{"compound": "hexagonal silicon(IV) oxide", "space_group": "P6₁", "method": "r2SCAN", "elastic shear modulus [GPa]": 38, "Young's modulus of elasticity [GPa]": 75, "observed": "SiO2 (amorphous): shear modulus = 30 GPa; SiO2 (amorphous, fused quartz): Young's modulus = 73 GPa"}
{"compound": "Li7H3O2", "space_group": "I4/mmm", "method": "r2SCAN", "elastic shear modulus [GPa]": 29, "Young's modulus of elasticity [GPa]": 71}
{"compound": "tetragonal ZnCuPd₂", "space_group": "I4/mmm", "method": "r2SCAN+rVV10", "elastic shear modulus [GPa]": 62.7, "Young's modulus of elasticity [GPa]": 168}
{"compound": "CoTa2O6", "space_group": "P42/mnm", "method": "r2SCAN+U", "elastic shear modulus [GPa]": 91, "Young's modulus of elasticity [GPa]": 238}
{"compound": "Cr2Be3Si", "space_group": "Cmcm", "system": "no spin", "method": "r2SCAN", "elastic shear modulus [GPa]": 169, "Young's modulus of elasticity [GPa]": 397}
{"compound": "tetragonal RuMg₂B₂", "space_group": "P4/mbm", "method": "r2SCAN", "elastic shear modulus [GPa]": 85, "Young's modulus of elasticity [GPa]": 211}
{"compound": "hexagonal GaAu₂Mg", "space_group": "P6₃/mmc", "method": "r2SCAN", "elastic shear modulus [GPa]": 40, "Young's modulus of elasticity [GPa]": 108}
{"compound": "KBe2(BO3)Cl2", "space_group": "R32", "method": "r2SCAN+rVV10", "elastic shear modulus [GPa]": 33, "Young's modulus of elasticity [GPa]": 83.1}